We ran AK13 on neutral H at an interstitial site (H_i) in Ag3RbTe2 (space group P-3m1) (36-atom supercell) and found that its net spin moment of the cell is 1 μB and its largest spin moment on one atom is 0.136 μB.